Computed values

LDA run on tetragonal intermetallic RhPt₃ (P4/mmm, No. 123), under +2.4% of biaxial strain in the (001) plane finished: DOS within ~0.4 eV of E_F = 1.604 states/eV per atom
mBEEF run on TeO3 (P6322), Nb substituting for Te, 1 in 12 (remark: doubtful: it includes the strain energy of another functional's geometry) finished: ΔE_sub = -5.1 eV
r2SCAN0 run on trigonal NbVI₆ (niobium vanadium iodide) (P3̄1m, No. 162), neutral I vacancy, 24-atom cell (remark: doubtful) finished: theoretical maximum gap around the Fermi energy = 1.583 eV, theoretical HOMO-LUMO gap = 1.583 eV
r²SCAN run on tetragonal ordered GaAs₀.₂₅Sb₀.₇₅ (P4̄m2, No. 115), neutral Sb vacancy (site 1 of 2), 32-atom cell, from the pure elements finished: ΔE_f = 3.2 eV